crystal; method; remark; work of separation W_sep to relaxed, clean crystal surfaces [J m⁻²]; W_sep (perfect crystal, cleaved on the boundary planes) [J m⁻²]
Σ21 (111) twist grain boundary in fcc Al; DFT (r2SCAN); not checked against measurements; 1.58; 1.91